formula, symmetry, method, remark, formation enthalpy [eV per atom], observed
SrWAs3, C2/m, PBEsol, -, -0.17, -
SeTeZr, P1, r2SCAN+D3(BJ), -, -1.31, -
mercury telluride, P6_3/mmc, PET-OMAD-S (machine-learned potential), doubtful: it relaxed to a cell whose proportions differ from the given one's by over 8%, -0.02, HgTe (F-43m): formation enthalpy -7.6 kcal/mol (298 K)
HfPtSe4, P1, PET-OMAD-S (machine-learned potential), doubtful: it includes the strain energy of another functional's geometry, -0.79, -
IrRh3Zr2, R-3m, AM05, doubtful: it includes the strain energy of another functional's geometry, -0.63, -
AgAuCs6O2, P-6m2, WC, doubtful: it includes the strain energy of another functional's geometry, -0.68, -
Eu3MgPt4, P4/mmm, HSE06, -, -0.79, -
In2S5Sc2Se, Cm, optPBE-vdW, doubtful: it includes the strain energy of another functional's geometry, -1.31, -
WP, P63/mmc, PBEsol, -, 0.26, -
lead carbonate, Pmmn, rev-vdW-DF2, -, -1.45, "PbCO3 (orthorhombic, Pnma): formation enthalpy -699.1 kJ/mol (298 K)"
HgNiPt4, P4/mmm, MACE-MPA-0 (machine-learned potential), -, 0.01, -
Co4NaO8Y, F-43m, rSCAN, doubtful: it includes the strain energy of another functional's geometry, -1.77, -